{"compound": "molybdenum", "space_group": "Im-3m", "system": "freestanding (110) thin film (t = 2.9 nm), slab of 13 atomic layers, ordered H adlayer (7.1 atoms/nm²) on the top surface, 300 K, transport along [1-1-1]", "method": "PBEsol on rescaled r2SCAN geometries", "remark": "not checked against measurements", "ballistic electrical conductance per unit transverse length [G₀/nm]": 44.3, "ballistic conductance normalised to cross-sectional area [×10¹⁵ S/m²]": 1.19, "ballistic conductance per unit area normalised by its bulk value": 0.923, "electrical conductivity normalized to the bulk value for the same constant relaxation time": 0.741, "ballistic conductance normalised by that of the bare film for the same transport direction": 0.900}
{"compound": "amorphous InGaZnO4", "system": "O atom (bonded to 1 In and 3 Zn at 1.93 to 2.33 Å), defect-free, quenched sample 5", "method": "r²SCAN", "remark": "such values missed their lab check; a learned potential made the glass", "¹⁷O quadrupolar coupling constant C_Q [MHz]": 2.93, "electric-field-gradient (EFG) asymmetry η": 0.36}
{"compound": "the reaction ZnF* → Zn* + F* on Ru(0001)", "method": "RPBE//rev-vdW-DF2", "remark": "this method puts whole depositions too far uphill", "reaction energy at infinite separation of the adsorbed species [eV]": 0.46}
{"compound": "InTe", "space_group": "Fm-3m", "system": "r2SCAN structure", "method": "PBEsol + Boltzmann transport with a constant mean free path", "remark": "not checked against measurements; without dispersion, so weakly bound layers or chains may lie too far apart", "transverse orbital magnetoresistance ratio averaged over three axes for field times mean free path of 100 T nm [%]": 0.12, "transverse orbital magnetoresistance ratio averaged over three axes for field times mean free path of 1000 T nm [%]": 5.2, "three-axis-averaged longitudinal orbital magnetoresistance at Bλ = 100 T·nm [%]": 0.034, "three-axis-averaged longitudinal orbital magnetoresistance at Bλ = 1000 T·nm [%]": 2.2}
{"compound": "amorphous SiO2 with 4.1 OH per nm²", "system": "adsorbed product of the step O-H* + (O)2Si(SiCl3)Cl* → (O)3Si(SiCl3)* + HCl (earlier: Si2Cl6 binds at O-H and loses Cl as HCl, then the grafted group loses Cl as HCl to another O-H; SiCl3 = trichlorosilyl), coverage 0.69 per nm²", "method": "r2SCAN on r2SCAN+rVV10 geometries", "remark": "one small patch, and a learned potential made the glass; the surface is metastable, as it has a lower form; the product may have lower forms", "E_vac(with adsorbate) − E_vac(without adsorbate) [eV]": 0.16}
{"compound": "pair of neutral Cu and Cs atoms in vacuum", "system": "lowest-energy spin-unrestricted solution found", "method": "scalar-relativistic r2SCAN", "remark": "spin-contaminated, so the true ground state's may differ", "twice the total spin projection (2S_z) at 0.6 Å": 0.00}
{"compound": "hydrogen-terminated silicon (111) surface with one H on each topmost atom", "system": "recoil ejection of H from the surface, outermost H atom with 1 H-Si bond to the surface, 3.642 eV recoil along the outward surface normal, 1.15 nm² cell, 0 K, single trajectory", "method": "r2SCAN molecular dynamics", "ΔE_pot(t = 2.16 fs) [eV]": 1.15, "ΔE_pot(t = 5.06 fs) [eV]": 2.53, "ΔE_pot(t = 9.53 fs) [eV]": 3.14, "ΔE_pot(t = 14.91 fs) [eV]": 3.36}
{"compound": "clean (100) surface of germanium with p(2×2) ordering of buckled dimers", "system": "surface Ge atom (bonded to 3 Ge, and to Cl of the adsorbate; 0.6 Å below the adsorbate-free surface's top heavy atom; one of 2 alike) beside the adsorbed product of the step HfCl4 → HfCl3* + Cl*, adsorbate coverage of 0.78 per nm²", "method": "r2SCAN ΔSCF on r2SCAN+rVV10 geometries", "remark": "its lab check passed, but had no case like this; a 3p hole stands in for the 3d one; the product may have lower forms", "Ge 3d5/2 core-electron binding energy (CEBE) from the adsorbate-free substrate's vacuum level on a scale anchored to one measured line [eV]": 34.14, "EB(Ge 3d5/2) − EB(substrate Ge 3d5/2) [eV]": 0.34, "initial-state term of ΔEB(Ge 3d5/2) relative to the substrate line [eV]": 0.21, "Ge 3d5/2 core-level shift from the substrate line (final-state part only) [eV]": 0.13}
{"compound": "O vacancy near the interface of SiO2 on Si-strained Si0.5Ge0.5(001)", "system": "0.7 Å from interface 2 in a-SiO2, coordinated by 2 Si", "method": "TASK", "remark": "one site in one model; one charge is only metastable; includes a wider rearrangement of the stack; the carrier is trapped on other atoms nearby; the same calculation in HSE06 missed its lab check", "ε(0/-1) − E_VBM, Si0.5Ge0.5 [eV]": 2.41}
{"compound": "conversion of Ta(CH3CH(CH2)CH3)Cl4 to Ta(CH3C(CH2)CH3)Cl4 + H (all species adsorbed) on the Al termination of Al3Ta(110)", "method": "r2SCAN+rVV10//rev-vdW-DF2", "remark": "the same calculation in rev-vdW-DF2 missed its lab check; the barrier may be too low, as DFT didn't follow the whole path", "forward barrier Ea,fwd, referenced to the adsorbed reactant [eV]": 0.99}
{"compound": "the reaction O2* → 2 O* on Rh(111) precovered with 1.9 acac per nm²", "system": "1.57 nm² cell, acac: acetylacetonate", "method": "rev-vdW-DF2", "O···O distance in the TS, breaking bond [Å]": 1.67, "rigid-slab imaginary frequency at the first-order saddle point, given as a positive number [cm-1]": 399, "net Bader charge of the adsorbate at the transition state [e]": -0.94, "zero-point energy correction to the forward activation energy [eV]": -0.03}
{"compound": "the gas-phase dissociative ionization e⁻ + SiCl3(NEtMe) → SiCl2(NEtMe) + Cl⁺ + 2 e⁻", "method": "PBE0-D3(BJ)//ωB97X-D3(BJ)", "remark": "not checked against measurements", "0 K thermochemical limit for the reaction [eV]": 17.59}
{"compound": "gas-phase reaction AlH2(iPr-amd) → AlH2(CH3) + CH3CH(CH3)NC(CH3)NCHCH3", "system": "iPr-amd: N,N'-diisopropylacetamidinate", "method": "r2SCAN-D4//PBE0-D3(BJ)", "remark": "the same calculation in ωB97M-V missed its lab check on main-group barriers; the saddle lies below the separated products; a bond opens before this saddle, over an unknown barrier", "activation enthalpy at 298 K (one step) [kJ/mol]": 204.4}
{"compound": "initially bare monoclinic HfO2 (-111) surface after exchanging 6.9 O nm⁻² for 2 Br apiece", "system": "reaction O(surface) + Br2(g) → 2 Br(surface) + 1/2 O2(g), 1.31 nm² supercell", "method": "r2SCAN+rVV10", "remark": "not checked against measurements; a rebuilt layer, which a real surface needn't reach", "mean reaction energy between zero coverage and this coverage [eV]": 0.81}
{"compound": "amorphous Al2O3 with 7.2 OH per 100 Å² of surface", "system": "full inhibitor layer of FC6H4NH2 (bound by FC6H4NH2 + OH* → C6H5NF* + H2O), in-plane cell area 1.11 nm², areal density of 3.6 molecules/nm²", "method": "HSE06-D3(BJ)//r2SCAN+rVV10", "remark": "r2SCAN+rVV10 missed its lab check on layers' densities and losses; one patch of a glass that a learned potential made; the full layer is unfavourable at 200 °C and 100 Pa; the slab has a lower form", "mean ΔEr per molecule [eV]": -0.01, "ΔE for re-adding the most weakly bound molecule to the layer [eV]": 0.15}
{"compound": "bare Cu(111) surface", "system": "ordered monolayer of the phosphonic acid C12H24F3O3P (R-PO(OH)2 → RPO3H* + ½ H2, R = 12,12,12-trifluorododecyl), 3.64 molecules/nm², 1 per cell", "method": "optB88-vdW on rev-vdW-DF2 geometries", "remark": "this kind of calculation missed its lab check; such changes were mostly too negative; noisy by about 0.05 eV", "WF shift vs. uncoated substrate [eV]": 0.35}
{"compound": "GeSi3", "space_group": "P-4m2", "system": "Nb on Si's site, an ordered alloy, on the 2g site with 2 Si + 2 Ge neighbours at a mean 2.38 Å", "method": "r²SCAN", "shortest Nb–Si separation, defect charge +1 [Å]": 2.46, "Nb displacement from the ideal lattice site, charge state +1 [Å]": 0.90, "shortest Nb–Si separation, defect charge 0 [Å]": 2.47, "Nb displacement from the ideal lattice site, charge state 0 [Å]": 0.51, "shortest Nb–Si separation, defect charge -1 [Å]": 2.51, "Nb displacement from the ideal lattice site, charge state -1 [Å]": 0.02}
{"compound": "bare Pt(111)", "system": "one impact of a neutral 6.8 eV Xe atom, incident at 30° from the normal, on a line that passes 1.34 Å from Pt at the top and 1.09 Å from Pt at the top, slab at 0 K, depths below the host's highest atom, negative above it", "method": "r2SCAN molecular dynamics", "remark": "one trajectory, not a mean", "nearest-neighbor distance dNN of the projectile at 122.4 fs [Å]": 2.64, "nearest-neighbor distance dNN of the projectile at 152.4 fs [Å]": 2.58, "nearest-neighbor distance dNN of the projectile at 210.3 fs [Å]": 3.11, "nearest-neighbor distance dNN of the projectile at 267.3 fs [Å]": 3.99, "nearest-neighbor distance dNN of the projectile at 296 fs [Å]": 4.23, "nearest-neighbor distance dNN of the projectile at 353.5 fs [Å]": 4.80}
{"compound": "gas-phase dissociation Si(iPr)F2 → Si(iPr)F + F", "method": "ωB97M-V//ωB97X-D3(BJ)", "remark": "not checked against measurements", "dissociation energy at 0 K [eV]": 5.07}